According to ωB97X-D3(BJ), the pre-reaction adduct in the vapor-phase ligand substitution MoI4 + SiH3N(CH3)2 → Mo(N(CH3)2)I3 + SiH3I (triplet spin state) has a length of the Mo–I bond that is cleaved in the reaction of 2.58 Å, a MBO(Mo–I) for the bond broken during the reaction of 1.16, a length of the Si–N bond that is cleaved in the reaction of 1.81 Å, a MBO(Si–N) for the bond broken during the reaction of 0.82, a Mo-N bond distance (bond that forms during the reaction) of 2.36 Å and a Mayer bond order of the new Mo–N bond made by the reaction of 0.33. According to ωB97X-D3(BJ), the gas-phase ligand exchange MoO2(acac)2 + SiH2I2 → MoO2(acac)I + SiH2IOC(CH3)(CHC(CH3)(O)) (acac: acetylacetonate) has a Mo–I internuclear separation for the new bond in the first-listed product of 2.65 Å, a Mayer bond order of the new Mo-I bond in the first product of 1.09, a Hirshfeld partial charge on the Mo atom of the first product of 0.87 e, a newly formed Si–O bond distance in product 2 of 1.72 Å, a Mayer bond order of the second product's new silicon–oxygen bond of 1.44 and a Hirshfeld charge of the silicon atom in the second product of 0.33 e. According to ωB97X-D3(BJ), the metathesis reaction MoI4 + SiCl4 → MoClI3 + SiCl3I in the gas phase has a length of the reacting Mo–I bond in the first reactant of 2.53 Å, a Mayer's bond order for the reacting molybdenum-iodine bond in the first-listed reactant of 1.28, a Hirshfeld atomic charge on molybdenum in reactant 1 of 0.34 e, a Si–Cl bond length (reacting bond, second reactant) of 2.02 Å, a second-reactant Mayer bond order for the Si–Cl bond that undergoes reaction of 1.25 and a Hirshfeld partial charge on the Si atom of the second reactant of 0.34 e. At the ωB97X-D3(BJ) level, the transition state of the gas-phase protolysis MoO2I2 + H2O2 → MoO2(OOH)I + HI (singlet path) shows a r_Mo–I (breaking bond) of 3.30 Å, a Mayer bond order of the breaking Mo–I bond of 0.34, a r_H–O (breaking bond) of 1.29 Å, a Mayer bond order of the breaking H–O bond of 0.35, a bond-forming Mo···O distance of 2.06 Å and a Mayer bond order between the bond-forming Mo and O atoms of 0.80.